trigonal NiCuAl4 in P3m1, -3% biaxial strain in the (10-10) plane, other dimensions held by optB88-vdW -> density of states within about 0.2 eV of the Fermi energy 0.320 states/eV per atom
monoclinic C6H6S6 in P2_1/c, at 6 GPa by rVV10 (remark: doubtful) -> reciprocal of the direction-averaged inverse hole effective mass 1.856 mₑ
Mo3Co4Sn2 in P-3m1, +2.25% shear strain between [1-100] and [0001] by HSE06 -> density of states within about 0.2 eV of the Fermi energy 0.380 states/eV per atom, spin polarization near the Fermi level 32.61 %, largest local magnetic moment (spin contribution) 1.857 Bohr magnetons, ΔE vs. the undeformed cell 1.767 meV per atom, tangential stress 1.738 GPa
PbCl2F in I4/mmm by B1WC -> calculated minimum direct band gap 2.340 eV
tetragonal Co3Si2 in P4/mmm, on the lattice of Co3Al2 by r2SCAN -> density of states within about 0.2 eV of the Fermi energy 0.416 states/eV per atom, largest local magnetic moment (spin contribution) 2.059 Bohr magnetons
tetragonal BaYPb in I4/mmm by GAM -> volume per atom 41 Å3/atom
orthorhombic Hf3AlN in Cmcm by PBEsol -> calculated band gap Eg 0.0 eV
tetragonal TaCoNiGa in P4/nmm by HSE12s -> net magnetic moment μ 0.4 μ_B/atom